| compound | symmetry | system | functional | remark | result |
|---|---|---|---|---|---|
| Ag8 Al3 | C2/m | - | EAM (force field) | without LO-TO splitting | highest optical phonon frequency at Γ 240 cm-1 |
| NbCo5 | F-43m | Ta substituting for Nb, 1 in 4 | HISS | doubtful: the cells may be in different spin or electronic states, so their differences needn't come from the stated change | density of states within about 0.4 eV of the Fermi energy 0.392 states/eV per atom; electron spin polarization in an energy window around EF -10.57 %; net spin magnetisation per cell 29.68 μB; maximum atom-resolved spin moment 2.014 μB |
| Au1 Ga1 Zn4 | P4/mmm | - | HSE06 | doubtful: it includes the strain energy of another functional's geometry | formation energy from the elements -0.09 eV per atom |
| Ni₂Ge (dinickel germanide) | P6₃/mmc | manganese substituting for germanium, 1/12 substitution | GGA-PBEsol | - | energy of substitution 1.12 eV |
| Ir2 Si2 Sr1(100) slab | I4/mmm | 16.4 Å thick | TASK | - | density of states within about 0.2 eV of the Fermi energy 0.398 states/eV per atom |
| Mg1 Se3 Te1 Zn3(11-20) slab | R3m | 10.3 Å thick | r²SCAN+D3(BJ)-ATM+SOC | doubtful: it includes the strain energy of another functional's geometry | surface formation energy 0.48 J m-2 |
| SrZrSb2O8 | Cmmm | - | GGA-PBEsol | - | cell volume per atom 13.3 Å³/atom |
| S4 Sn1 Ta1 | C2/m | 2D sheet, 1 ML | mBEEF | - | density of states within about 0.2 eV of the Fermi energy 0.414 states/eV per atom |
| IrCo6 | P-6m2 | Fe substituting for Ir, 25% Fe | GGA-PBEsol | - | unit-cell parameter a 2.524 angstrom; unit-cell parameter c 27.95 angstrom; average distance from the impurity site to the 12 nearest atoms 2.512 angstrom; relative change in mean atomic volume -1.203 % |
| Al4 Co1 Cu1 Ni2 | R-3m | palladium substituting for nickel, 1/8 substitution | r²SCAN | - | unit-cell parameter a 4.078 angstrom; unit-cell parameter c 20.07 angstrom; average distance from the impurity site to the 14 nearest atoms 2.699 angstrom; relative change in mean atomic volume 1.427 % |
| Au2 Ba1 Mg1 Zn1(100) slab | I-4m2 | 8.7 Å thick | GGA-PBEsol | - | surface formation energy 0.82 J m-2 |
| Ba1 Mn2 O14 Si4 Sr2 | C2 | neutral manganese vacancy (10-fold site), 46-site supercell, all Δμ = 0 relative to the elemental phases | r²SCAN+rVV10 | - | ΔEf 6.49 eV |